DFT results

Calculations on PtFe₂ [No. 71] with DFT (r2SCAN) yield a plasma energy ħω_p of 6.28 eV, a root mean square (RMS) electron velocity on the Fermi surface of 5.99 ×10⁵ m/s, a ρλ of 9.51 ×10⁻¹⁶ Ω m², a smallest intraband plasma frequency of 6.20 eV, a maximum plasma frequency of 6.38 eV and a ρλ product along the best axis of 8.23 ×10⁻¹⁶ Ω m². With DFT (r2SCAN), we obtain for Cu3SnS4 [P-43m] a plasma energy ħω_p of 2.98 eV, a root mean square (RMS) electron velocity on the Fermi surface of 3.69 ×10⁵ m/s and a ρλ of 21.6 ×10⁻¹⁶ Ω m². Calculations on MgSc₂C [No. 166] with DFT (r2SCAN) yield a plasma energy ħω_p of 2.15 eV, a root mean square (RMS) electron velocity on the Fermi surface of 3.14 ×10⁵ m/s, a ρλ of 35.0 ×10⁻¹⁶ Ω m², a smallest intraband plasma frequency of 1.38 eV, a maximum plasma frequency of 2.45 eV and a ρλ product along the best axis of 27.8 ×10⁻¹⁶ Ω m². With DFT (r2SCAN), we obtain for Sc3Cu2In [P4/mmm] a plasma energy ħω_p of 4.45 eV, a root mean square (RMS) electron velocity on the Fermi surface of 4.69 ×10⁵ m/s, a ρλ of 11.9 ×10⁻¹⁶ Ω m², a smallest intraband plasma frequency of 4.08 eV, a maximum plasma frequency of 4.63 eV and a ρλ product along the best axis of 11.2 ×10⁻¹⁶ Ω m². Calculations on RuSc₃B₇ [No. 63] with DFT (r2SCAN) yield a plasma energy ħω_p of 2.13 eV, a root mean square (RMS) electron velocity on the Fermi surface of 2.42 ×10⁵ m/s, a ρλ of 31.5 ×10⁻¹⁶ Ω m², a smallest intraband plasma frequency of 1.90 eV, a maximum plasma frequency of 2.31 eV and a ρλ product along the best axis of 25.5 ×10⁻¹⁶ Ω m². Calculations on Cu₃PF₁₂ [No. 229] with DFT (r2SCAN) yield a plasma energy ħω_p of 0.85 eV, a root mean square (RMS) electron velocity on the Fermi surface of 0.77 ×10⁵ m/s and a ρλ of 54.1 ×10⁻¹⁶ Ω m². Calculations on FeTi₄Si [No. 124] with DFT (r2SCAN) yield a plasma energy ħω_p of 1.63 eV, a root mean square (RMS) electron velocity on the Fermi surface of 1.59 ×10⁵ m/s, a ρλ of 33.2 ×10⁻¹⁶ Ω m², a smallest intraband plasma frequency of 1.23 eV, a maximum plasma frequency of 2.22 eV and a ρλ product along the best axis of 21.1 ×10⁻¹⁶ Ω m². Calculations on MgZn6Al2 [Immm] with DFT (r2SCAN) yield a plasma energy ħω_p of 7.13 eV, a root mean square (RMS) electron velocity on the Fermi surface of 10.3 ×10⁵ m/s, a ρλ of 10.6 ×10⁻¹⁶ Ω m², a smallest intraband plasma frequency of 6.76 eV, a maximum plasma frequency of 7.80 eV and a ρλ product along the best axis of 9.87 ×10⁻¹⁶ Ω m². With DFT (r2SCAN), we obtain for Pd₇Mn [No. 65] a plasma energy ħω_p of 5.11 eV, a root mean square (RMS) electron velocity on the Fermi surface of 4.25 ×10⁵ m/s, a ρλ of 10.9 ×10⁻¹⁶ Ω m², a smallest intraband plasma frequency of 4.83 eV, a maximum plasma frequency of 5.37 eV and a ρλ product along the best axis of 9.78 ×10⁻¹⁶ Ω m². With DFT (r2SCAN), we obtain for HfTi6Sn [Amm2] a plasma energy ħω_p of 1.89 eV, a root mean square (RMS) electron velocity on the Fermi surface of 1.89 ×10⁵ m/s, a ρλ of 28.0 ×10⁻¹⁶ Ω m², a smallest intraband plasma frequency of 1.68 eV, a maximum plasma frequency of 2.12 eV and a ρλ product along the best axis of 22.9 ×10⁻¹⁶ Ω m². Calculations on Zn₂Ni₄Ca₃ [No. 12] with DFT (r2SCAN) yield a plasma energy ħω_p of 3.96 eV, a root mean square (RMS) electron velocity on the Fermi surface of 4.89 ×10⁵ m/s, a ρλ of 16.1 ×10⁻¹⁶ Ω m², a smallest intraband plasma frequency of 3.13 eV, a maximum plasma frequency of 5.04 eV and a ρλ product along the best axis of 10.8 ×10⁻¹⁶ Ω m². With DFT (r2SCAN), we obtain for Al₃MoZr₂ [No. 166] a plasma energy ħω_p of 3.51 eV, a root mean square (RMS) electron velocity on the Fermi surface of 3.51 ×10⁵ m/s, a ρλ of 15.4 ×10⁻¹⁶ Ω m², a smallest intraband plasma frequency of 2.87 eV, a maximum plasma frequency of 4.53 eV and a ρλ product along the best axis of 10.5 ×10⁻¹⁶ Ω m². Calculations on RuMnSrP₂ [No. 119] with DFT (r2SCAN) yield a plasma energy ħω_p of 2.51 eV, a root mean square (RMS) electron velocity on the Fermi surface of 3.11 ×10⁵ m/s, a ρλ of 25.7 ×10⁻¹⁶ Ω m², a smallest intraband plasma frequency of 1.24 eV, a maximum plasma frequency of 2.94 eV and a ρλ product along the best axis of 18.9 ×10⁻¹⁶ Ω m². Calculations on Ti2Ir [I4/mmm] with DFT (r2SCAN) yield a plasma energy ħω_p of 4.00 eV, a root mean square (RMS) electron velocity on the Fermi surface of 4.92 ×10⁵ m/s, a ρλ of 15.2 ×10⁻¹⁶ Ω m², a smallest intraband plasma frequency of 3.21 eV, a maximum plasma frequency of 4.34 eV and a ρλ product along the best axis of 13.0 ×10⁻¹⁶ Ω m². With DFT (r2SCAN), we obtain for NiDyGe₂ [No. 71] a plasma energy ħω_p of 3.95 eV, a root mean square (RMS) electron velocity on the Fermi surface of 5.29 ×10⁵ m/s, a ρλ of 17.9 ×10⁻¹⁶ Ω m², a smallest intraband plasma frequency of 2.84 eV, a maximum plasma frequency of 4.51 eV and a ρλ product along the best axis of 14.0 ×10⁻¹⁶ Ω m². Calculations on PtNbSe₄ [No. 8] with r²SCAN+rVV10 yield a plasma energy ħω_p of 2.13 eV, a root mean square (RMS) electron velocity on the Fermi surface of 2.46 ×10⁵ m/s, a ρλ of 28.4 ×10⁻¹⁶ Ω m², a smallest intraband plasma frequency of 1.07 eV, a maximum plasma frequency of 2.72 eV and a ρλ product along the best axis of 18.5 ×10⁻¹⁶ Ω m². Calculations on OsEuO₄ [No. 2] with DFT (r2SCAN) yield a plasma energy ħω_p of 0.44 eV, a root mean square (RMS) electron velocity on the Fermi surface of 0.51 ×10⁵ m/s, a ρλ of 149 ×10⁻¹⁶ Ω m², a smallest intraband plasma frequency of 0.41 eV, a maximum plasma frequency of 0.48 eV and a ρλ product along the best axis of 133 ×10⁻¹⁶ Ω m². With DFT (r2SCAN), we obtain for HgPd₅Se [No. 123] a plasma energy ħω_p of 2.97 eV, a root mean square (RMS) electron velocity on the Fermi surface of 4.06 ×10⁵ m/s, a ρλ of 26.9 ×10⁻¹⁶ Ω m², a smallest intraband plasma frequency of 2.83 eV, a maximum plasma frequency of 3.22 eV and a ρλ product along the best axis of 26.9 ×10⁻¹⁶ Ω m². With DFT (r2SCAN), we obtain for MgInGa2 [Cmcm] a plasma energy ħω_p of 7.42 eV, a root mean square (RMS) electron velocity on the Fermi surface of 11.0 ×10⁵ m/s, a ρλ of 10.6 ×10⁻¹⁶ Ω m², a smallest intraband plasma frequency of 5.14 eV, a maximum plasma frequency of 8.73 eV and a ρλ product along the best axis of 7.48 ×10⁻¹⁶ Ω m². With DFT (r2SCAN), we obtain for Ni₅Y₂C₃ [No. 127] a plasma energy ħω_p of 1.53 eV, a root mean square (RMS) electron velocity on the Fermi surface of 1.96 ×10⁵ m/s, a ρλ of 44.3 ×10⁻¹⁶ Ω m², a smallest intraband plasma frequency of 1.50 eV, a maximum plasma frequency of 1.58 eV and a ρλ product along the best axis of 40.2 ×10⁻¹⁶ Ω m². Calculations on PtLuSi [No. 62] with DFT (r2SCAN) yield a plasma energy ħω_p of 4.24 eV, a root mean square (RMS) electron velocity on the Fermi surface of 5.90 ×10⁵ m/s, a ρλ of 17.0 ×10⁻¹⁶ Ω m², a smallest intraband plasma frequency of 3.45 eV, a maximum plasma frequency of 5.34 eV and a ρλ product along the best axis of 10.4 ×10⁻¹⁶ Ω m². With DFT (r2SCAN), we obtain for Cu2GeSiAs4 [I-4] a plasma energy ħω_p of 3.89 eV, a root mean square (RMS) electron velocity on the Fermi surface of 4.76 ×10⁵ m/s, a ρλ of 17.8 ×10⁻¹⁶ Ω m², a smallest intraband plasma frequency of 3.78 eV, a maximum plasma frequency of 4.12 eV and a ρλ product along the best axis of 16.3 ×10⁻¹⁶ Ω m². Calculations on Sn₂Rh₂Sc [No. 59] with DFT (r2SCAN) yield a plasma energy ħω_p of 3.80 eV, a root mean square (RMS) electron velocity on the Fermi surface of 5.95 ×10⁵ m/s, a ρλ of 21.7 ×10⁻¹⁶ Ω m², a smallest intraband plasma frequency of 2.59 eV, a maximum plasma frequency of 4.50 eV and a ρλ product along the best axis of 16.1 ×10⁻¹⁶ Ω m². Calculations on Cu₂YCaSi₂ [No. 164] with DFT (r2SCAN) yield a plasma energy ħω_p of 3.86 eV, a root mean square (RMS) electron velocity on the Fermi surface of 6.75 ×10⁵ m/s, a ρλ of 23.4 ×10⁻¹⁶ Ω m², a smallest intraband plasma frequency of 0.66 eV, a maximum plasma frequency of 4.70 eV and a ρλ product along the best axis of 15.7 ×10⁻¹⁶ Ω m².